Simulation summary

UH12C8O6 (P-1), (011) facet, outermost layer H, subsurface C and 2 H, from the bulk band edges by r²SCAN+rVV10 → ionization energy 7.11 eV
MnTiSb2O8 (Cmmm), (010) facet, outermost layer 2 O, subsurface MnTiSb2O4, from the bulk band edges by r²SCAN+U → ionization energy 6.35 eV
pyrite-type ZnSe2 (Pa-3), (110) surface, ending in ZnSe2 (out of Zn2Se2) over Se, from the bulk band edges by r2SCAN → ionization energy 5.12 eV
NaLiCO3 (P1), (001) surface, ending in Li over 2 Li, from the bulk band edges by HSE06 → ionization energy 6.89 eV
Fe3O4 (Cmcm), (001) facet, outermost layer O, subsurface Fe, from the bulk band edges by r²SCAN+U → ionization energy 5.54 eV
ThTi2O6 (C2/c), (110) facet, outermost layer O, subsurface O and ThTiO, from the bulk band edges by r2SCAN → ionization energy 6.81 eV
Sr2CrN3 (P-1), (110) surface, ending in Sr over 2 N, from the bulk band edges by r2SCAN (remark: The ionisation energy lies outside the usual range, so it may be wrong) → ionization energy 1.43 eV
Cs3W2Cl9 (P63/mmc), (10-11) facet, outermost layer Cl, subsurface Cs, from the bulk band edges by r²SCAN+U+rVV10 → ionization energy 5.70 eV
CuAu-I-type GaSb0.5As0.5, (112) facet, outermost layer Ga2SbAs, subsurface Ga2SbAs, from the bulk band edges by r²SCAN+rVV10 → ionization energy 4.75 eV
LiScSi2O6 (C2/c), (100) facet, outermost layer half a layer of O, subsurface O, Si, half a layer of O and LiSc, from the bulk band edges by HSE06 → ionization energy 9.32 eV
RbCd(CO3)F (P-6m2), (10-10) facet, outermost layer CdF, subsurface O, from the bulk band edges by HSE06 → ionization energy 7.32 eV
C7H14AgF3O3S4Si (P21), (001) surface, ending in H over half a plane of H, H, C and 2 H, from the bulk band edges by r²SCAN+rVV10 → ionization energy 4.81 eV
NiIrF6 (P-31c), (0001) surface, ending in half a plane of Ni over 3 F, from the bulk band edges by r2SCAN → ionization energy 8.02 eV
Ru2Ge3 (P-4c2), (001) facet, outermost layer half a layer of RuGe2, subsurface Ru, from the bulk band edges by r2SCAN → ionization energy 4.46 eV
α-UOF4, (11-20) facet, outermost layer 2 F, subsurface F, from the bulk band edges by r2SCAN → ionization energy 9.73 eV
In4AsP3 (P-43m), (110) surface, ending in In2P2 over In2AsP, from the bulk band edges by HSE06 → ionization energy 5.49 eV
Cs3Nb2Br9 (P63/mmc), (10-10) facet, outermost layer Br, subsurface half a layer of Cs and 4 Br, from the bulk band edges by HSE06 → ionization energy 4.67 eV
Ba3AlO4F (Pnma), (100) surface, ending in O (out of OF) over F (out of OF), 2 Ba, Al, 2 O, Ba, O, O, Ba, 2 O, Al, 2 Ba, OF, OF and 2 Ba, from the bulk band edges by r2SCAN → ionization energy 4.70 eV
RbFeS2 (Immm), (010) facet, outermost layer S, subsurface Rb2Fe2S2, from the bulk band edges by HSE06 → ionization energy 5.73 eV
GaMoO4 (I41md), (110) facet, outermost layer half a layer of O, subsurface half a layer of O, GaMo, 2 O, 2 O and GaMo, from the bulk band edges by HSE06 → ionization energy 7.57 eV
BeAl2SiN4 (I-42m), (101) facet, outermost layer half a layer of Be, subsurface N, from the bulk band edges by HSE06 → ionization energy 7.00 eV
beta-SeO2 (Pmc21), (100) surface, ending in half a plane of SeO over O, from the bulk band edges by HSE06 → ionization energy 8.02 eV
CsTh2(PO4)3 (C2/c), (110) facet, outermost layer O (out of PO), subsurface 2 O, Cs, P (out of PO) and O, from the bulk band edges by r2SCAN → ionization energy 7.63 eV
SrSnGeO5 (C2/c), (110) surface, ending in O over Sr, from the bulk band edges by HSE06 → ionization energy 8.47 eV
foordite (SnNb2O6), (001) facet, outermost layer O, subsurface O and O, from the bulk band edges by HSE06 → ionization energy 6.84 eV
Sr2CuFeO3S (P4/nmm), (001) surface, ending in O over Sr, from the bulk band edges by HSE06 → ionization energy 3.41 eV
Pb2CdO2Cl2 (C2/m), (20-3) facet, outermost layer Pb, subsurface O, Cl and O, from the bulk band edges by HSE06 → ionization energy 6.18 eV
ordered CdTe0.2S0.8 (I-4m2), (001) facet, outermost layer half a layer of Cd, subsurface Te, from the bulk band edges by HSE06 → ionization energy 5.40 eV
LiSrBi (Pnma), (101) facet, outermost layer Bi, subsurface 2 Sr, from the bulk band edges by HSE06 → ionization energy 3.11 eV
Rb2UF6 (Cmcm), (010) facet, outermost layer 2 F, subsurface 2 Rb, from the bulk band edges by HSE06 → ionization energy 5.24 eV
ordered Hf0.5Ti0.5O2 (P2/c), (010) facet, outermost layer 2 O, subsurface Ti, from the bulk band edges by r2SCAN → ionization energy 7.79 eV
piemontite (Ca2MnAl2Si3O12(OH)), (001) facet, outermost layer half a layer of Al, subsurface CaO, from the bulk band edges by r²SCAN+U → ionization energy 5.93 eV